Simulation summary

* orthorhombic La$_2$Pt$_4$CuSi$_3$ (lanthanum platinum copper silicide) (C222, no. 21), indium-on-silicon substitution (5-fold site), 1/9 substitution: PBEsol electronic DOS in a window of about ±0.4 eV centered on the Fermi energy 0.493 states/eV per atom
* rhombohedral Hf$_3$C$_2$ (hafnium carbide) (R-3m, no. 166), (11-20) face, 4.9 Å thick: r2SCAN vacuum work function 3.34 eV